Calculated properties

r2SCAN run on Ag2HfO3 [P63] finished: magnetic moment = 0.00 μB per atom
r2SCAN+U run on SrFe2O5 [C2/m] finished: magnetic moment = 0.12 μB per atom
r2SCAN run on LiCa2Mn2P3 [P63/mmc] finished: magnetic moment = 0.00 μB per atom
r2SCAN+rVV10 run on BiCu4O3 [Cc] finished: magnetic moment = 0.00 μB per atom
r2SCAN run on TiFe2 [P63/mmc] finished: magnetic moment = 1.13 μB per atom
r2SCAN run on Ni4RhIn [P3m1] finished: magnetic moment = 0.47 μB per atom
r2SCAN run on Cu2RuO6 [P-1] finished: magnetic moment = 0.00 μB per atom
r2SCAN run on SrSc4Pd5 [P4/mmm] finished: magnetic moment = 0.00 μB per atom
r2SCAN run on GeV2O5 [C2/c] finished: magnetic moment = 0.50 μB per atom
r2SCAN run on Sr3GaO2 [Pmmn] finished: magnetic moment = 0.00 μB per atom
r2SCAN+rVV10 run on AgNiPS4 [P21/m] finished: magnetic moment = 0.00 μB per atom
r2SCAN+rVV10 run on CsEu2F7 [C2/m] (remark: the magnetic order is undecided) finished: magnetic moment = 1.20 μB per atom